Calculated properties

crystal  space group  case  functional  result
ScAgAl2  Pnma, No. 62  -  r²SCAN  maximum ρλ over the transport axes 124 ×10⁻¹⁶ Ω m²
V2Ru5SiB2  P4/mbm, No. 127  -  r²SCAN  Weiss constant θ 150 K
Ni6RuPt  P4/mmm, No. 123  ruthenium-99 Mössbauer spectra  r²SCAN  Ru IS vs. Ru metal -0.08 mm/s; signed quadrupole coupling constant (QCC) of Ru 0.05 mm/s; EFG tensor eigenvalue Vzz for Ru 0.63 ×10²¹ V/m²; ηQ(Ru) 0.00
C10H21ClN2O  P2_1, No. 4  -  r2SCAN+rVV10  hole effective mass along the a axis 1.6 m₀; mh* (∥ b) 6.9 m₀
Ag3Bi3ZrSe8  R-3m  -  r2SCAN+rVV10  n-type DOS effective mass 0.66 m₀; effective density of states at the conduction band edge at room temperature 1.3e+19 cm⁻³; energy separation between the two lowest conduction bands 0.03 eV; effective mass of holes 0.23 m₀; valence-band density-of-states effective mass 0.66 m₀; valence band effective density of states Nv at room temperature 1.4e+19 cm⁻³
Ca2LaPaS6  R3, No. 146  -  r2SCAN+rVV10  energy separation between the two highest valence bands 0.01 eV
InV2O5  Cmcm, No. 63  -  r2SCAN+U  EFG tensor eigenvalue Vzz for In -4.34 ×10²¹ V/m²; ηQ(In) 0.95; In quadrupolar coupling magnitude 81.0 MHz; maximum indium nuclear quadrupole resonance (NQR) frequency 12.5 MHz; EFG tensor eigenvalue Vzz for V -3.44 ×10²¹ V/m²; ηQ(V) 0.78
Mg4MnSe5  C2/m, No. 12  -  r²SCAN  average QTAIM atomic volume of Mg 6.1 Å^3; average QTAIM atomic volume of Mn 12.5 Å^3; average QTAIM atomic volume of Se 33.5 Å^3